DFT results

We ran HSE06 on GaRuO4 (space group I41md) and found that its theoretical smallest valence-to-conduction band separation at the same k-point is 1.48 eV and its theoretical band gap with SOC is 1.48 eV.
We ran r²SCAN+rVV10 on CaGeSe2 (space group P4/mmm) and found that its theoretical smallest valence-to-conduction band separation at the same k-point is 0.53 eV.